According to DFT-r2SCAN, LuH2S2Cl in P21/m (remark: without LO-TO splitting) has a highest-frequency Γ mode without LO–TO splitting of 2671 cm-1.
According to r²SCAN+D3(BJ), InGaS3 in Cmc21 (remark: without LO-TO splitting) has a highest-frequency Γ mode without LO–TO splitting of 394 cm-1.
According to DFT-r2SCAN, ZrTiPd in P4/nmm (-1.6% biaxial strain in the (001) plane) (remark: without LO-TO splitting) has a highest-frequency Γ mode without LO–TO splitting of 296 cm-1.
According to DFT-HSE06, BaAg2Ga2 in I4/mmm (remark: without LO-TO splitting) has a highest-frequency Γ mode without LO–TO splitting of 171 cm-1.
According to MACE-MPA-0 (machine-learned potential), In2Al5P4As3 in R3m (remark: without LO-TO splitting) has a highest-frequency Γ mode without LO–TO splitting of 417 cm-1.
At the PET-OMat-S (machine-learned potential) level, Hg2Zn6S5Se3 in P3m1 (remark: without LO-TO splitting) shows a highest-frequency Γ mode without LO–TO splitting of 317 cm-1.
According to DFT-r2SCAN, Ga3AlBSb5 in Imm2 (remark: without LO-TO splitting) has a highest-frequency Γ mode without LO–TO splitting of 496 cm-1.
At the DFT-HSE06 level, Sc2TeS in P63/mmc (remark: without LO-TO splitting) shows a highest-frequency Γ mode without LO–TO splitting of 350 cm-1.
According to DFT-HSE06, CoIrGe2 in Pmn21 (+2% uniaxial strain along [010]) (remark: doubtful: it relaxed to a cell whose proportions differ from the given one's by over 8%; without LO-TO splitting) has a highest-frequency Γ mode without LO–TO splitting of 319 cm-1.
At the DFT-r2SCAN level, Al4PAs3 in R3m (remark: without LO-TO splitting) shows a highest-frequency Γ mode without LO–TO splitting of 442 cm-1.
According to DFT-PBEsol, CdSnSSe in R-3m (on the lattice of PbSnSSe) (remark: without LO-TO splitting) has a highest-frequency Γ mode without LO–TO splitting of 193 cm-1.
According to PET-MAD-S 1.6 (machine-learned potential), KInS in Cmcm (remark: without LO-TO splitting) has a highest-frequency Γ mode without LO–TO splitting of 259 cm-1.